First-principles data

The reaction AlMe3 → AlMe2* + Me* (AlMe3 = trimethylaluminium) at a full inhibitor layer of bis(dimethylamino)dimethylsilane (bound by SiMe2(NMe2)2 + H* → SiC4H12N* + C2H7N; 1.8 per nm²) on amorphous Al2O3 surface with an OH density of 7.2 nm⁻² (1.11 nm² periodic slab model) was studied in rev-vdW-DF2//r2SCAN+rVV10 (remark: not checked against measurements; one patch of a glass that a learned potential made; the slab has a lower form), where its reaction energy to the adsorbed products, relative to the separated reactants equals -0.59 eV.

A F–vacancy defect pair (F_O–Vac_N) in disilicon dinitride oxide (Cmc21) (charge state +1, total spin 1/2, approximate point group C1) was studied in r2SCAN on HSE06 geometries (remark: this charge is never the stable one), where its total net spin on fluorine atoms equals 0.02 electrons, its total net spin on nitrogen atoms equals 0.19 electrons, its total net spin on oxygen atoms equals 0.08 electrons and its total net spin on silicon atoms equals 0.71 electrons.

Within LAK on r2SCAN geometries, interstitial H (charge 0; as H on metal; nearest metals Zn at 1.7 Å, In at 2.2 Å, Ga at 2.7 Å, Ga at 3.1 Å and Ga at 3.2 Å) in amorphous InGaZnO4 (a-InGaZnO4) (remark: not checked against measurements; a learned potential made the glass; the structure isn't a minimum in HSE06; this form is never the stable one in HSE06) is found to have an RMS field spread σB of the whole In, Ga and H EPR hyperfine pattern about its center of gravity of 17.9 mT, an RMS field spread σB of the whole In, Ga and H EPR hyperfine pattern about its center of gravity (largest single-nucleus contribution excluded) of 13.1 mT and a fractional spin participation ratio in a supercell of approximately 170 atoms of 0.056.

Within transition-state theory on PBE0-D3(BJ), the gas-phase reaction Cu(OiPr) → CuH + Me2CO (remark: not checked against measurements) is found to have a common logarithm of the unimolecular rate coefficient in the high-pressure limit (s⁻¹), 200 °C of 2.0, a common logarithm of the unimolecular rate coefficient in the high-pressure limit (s⁻¹), 300 °C of 4.0 and a common logarithm of the unimolecular rate coefficient in the high-pressure limit (s⁻¹), 400 °C of 5.4.